r2SCAN+rVV10 run on monoclinic K₂ScInSe₄ in P2/m, #10 (remark: the crystal is unstable) finished: energy to give off solid Se = 1.10 eV per atom
r2SCAN meta-GGA run on NaInSe2 in R-3m finished: energy to give off solid Se = 1.14 eV per atom, mass that the first step gives off as Se = 13.4 %
r2SCAN+rVV10 run on monoclinic Cs₂BiSbSe₄ in P2₁, #4 (remark: the crystal is unstable) finished: energy to give off solid Se = 0.52 eV per atom
r2SCAN+rVV10 run on triclinic KSb₂Se₄ in P1̄, #2 finished: energy to give off solid Se = 0.05 eV per atom, mass that the first step gives off as Se = 6.6 %
r2SCAN+rVV10 run on Tl2HfSe3 in P21/m finished: energy to give off solid Se = 1.53 eV per atom, mass that the first step gives off as Se = 9.6 %
r2SCAN+rVV10 run on tetragonal TlAlSe₂ in I4/mcm, #140 finished: energy to give off solid Se = 1.76 eV per atom, mass that the first step gives off as Se = 40.6 %
r2SCAN meta-GGA run on chalcopyrite silver indium selenide finished: energy to give off solid Se = 0.78 eV per atom, mass that the first step gives off as Se = 20.7 %
r2SCAN+rVV10 run on KCuZrSe3 in Cmcm finished: energy to give off solid Se = 1.45 eV per atom, mass that the first step gives off as Se = 13.7 %